First-principles data

| Crystal | System | Functional | Remark | Relative Gibbs energy of the post-reaction complex (25 °C, separated reactants as zero) [kJ mol⁻¹] |
|---|---|---|---|---|
| the aqueous cleavage of the Si-N bond of Si(OH)3-NH2 (a cluster model of silicon nitride) by HF2⁻ | no further explicit waters, etchant at 1 mol/L, associative path | r²SCAN-D4/SMD//B3LYP-D4 | this method missed its lab check; with so few waters the separated reactants lie too high, so the etchant seems too reactive | -48.7 |
| aqueous cleavage of the Si-O bond of SiF-O at a corner of the cage Si4O6, whose other corners bear H (a cluster model of SiO2) by water (helped by H3PO4) | microsolvated by 3 extra waters, 1 mol/L etchant, associative route | LC-ωPBE-D3(BJ)/SMD//B3LYP-D4 | this method missed its lab check | -65.9 |